{"formula": "TiRhZn", "sg": "P4mm", "xc": "DFT (PBEsol)", "calculated band gap [eV]": 0.00}
{"formula": "WHfTaC₃", "sg": "#44", "xc": "r2SCAN+SOC", "formation energy [eV per atom]": -0.57}
{"formula": "NaBO₂ (sodium metaborate)", "sg": "#15", "xc": "rVV10", "formation energy [eV per atom]": -2.27, "experiment": "NaBO2 (R-3c): formation enthalpy -975.7 kJ/mol (298 K)"}
{"formula": "HfNi₄Cu", "sg": "#216", "case": "fixed TaNi₄Cu cell", "xc": "DFT (r2SCAN)", "resistivity at 300 K [μΩ cm]": 12.2}
{"formula": "TiSi₄C₅", "sg": "#119", "xc": "hybrid DFT (HSE06)", "calculated smallest direct gap [eV]": 1.858}
{"formula": "Na₃AgCl₃Br", "sg": "#221", "xc": "r2SCAN-L", "mean electron effective mass [electron masses]": 0.36}
{"formula": "tetragonal YC2", "sg": "I4/mmm", "case": "+2% uniaxial strain along [110], other dimensions held", "xc": "DFT (r2SCAN)", "density of states within about 0.2 eV of the Fermi level [states/eV per atom]": 0.249, "mean Fermi velocity [10⁵ m/s]": 9.457, "energy relative to the unstrained cell [meV/atom]": 3.589, "uniaxial stress, positive in tension [GPa]": 3.960}
{"formula": "Zr₃Sn", "sg": "#194", "xc": "hybrid DFT (HSE06)", "lowest optical phonon at the zone centre (negative if imaginary) [cm⁻¹]": 58.21}
{"formula": "ScS", "sg": "P-6m2", "case": "on the lattice of ScSe", "xc": "optB88-vdW", "density of states within about 0.2 eV of the Fermi level [states/eV per atom]": 1.554, "mean Fermi velocity [10⁵ m/s]": 1.903}
{"formula": "La₂AgAl₇", "sg": "#115", "xc": "DFT (r2SCAN)", "calculated band gap [eV]": 0.00}
{"formula": "SrMg2Bi2", "sg": "P-3m1", "xc": "DFT (PBEsol)", "elastic constant C33 [GPa]": 60.94, "elastic constant C44 [GPa]": 25.90, "Poisson's ratio (Hill average)": 0.234, "longitudinal speed of sound in a polycrystal [km/s]": 3.405, "transverse speed of sound in a polycrystal [km/s]": 2.007, "elastic Debye temperature [K]": 210.0}
{"formula": "Ba₃SnS₄", "sg": "#25", "case": "8 GPa", "xc": "PET-OMAD-S (machine-learned potential)", "volume [Å³ per atom]": 25.2}